Simulation summary

Calculations on a free-standing 2D crystal of TiSn₂S₆ (both in-plane lattice constants changed by -0.75%) with DFT (PBEsol) yield a valence band maximum below the vacuum level of 6.3 eV. With SevenNet-l3i5 (machine-learned potential), we obtain for ZrV₂W₃ in #65 (remark: without LO-TO splitting) a highest Γ-point phonon frequency of 285 1/cm. With r2SCAN+rVV10, we obtain for Li₂Pd₃SeO₈ in #166 a calculated electronic band gap of 0.0 eV. With DFT (PBE), we obtain for Ba₂SnTiO₆ in #38 (uniaxial strain ε = +0.5% along [001]) a calculated minimum direct band gap of 2.731 eV.